- single Co adatom on one layer of pseudomorphic Pd on Cu(111): r²SCAN+rVV10 (remark: a lower site may have been missed; the added element's arrangement is assumed) nearest-neighbour distance to Pd at the saddle point for the most facile hop 2.38 Å, elevation above the unadsorbed surface's outermost atom at the activated state of the easiest hop 2.06 Å, Bader charge at the saddle point of the lowest-barrier hop 0.48 e, magnitude of the adatom's Hirshfeld magnetic moment (spin only) at the easiest hop's transition state 2.50 μ_B